Calculated properties

In experiments on unstrained OZn (wurtzite, P63mc), the band gap is 3.2 eV. When wurtzite OZn [No. 186] (-2.4% biaxial strain in the (10-10) plane) is calculated with hybrid DFT (HSE06), the calculated band gap is 2.5 eV.
Experiment gives GaN (2H, P63mc) a band gap of 3.39 eV (direct). When GaN [No. 136] is calculated with hybrid DFT (HSE06), the calculated band gap is 3.2 eV.
We ran DFT (r2SCAN) on BiIn$_4$S$_{12}$Sb$_3$ [No. 6] and found that its calculated band gap is 1.7 eV.
We ran hybrid DFT (HSE06) on Cl$_6$CsMoNa [No. 149] (+2.4% biaxial strain in the (0001) plane) and found that its calculated band gap is 1.5 eV.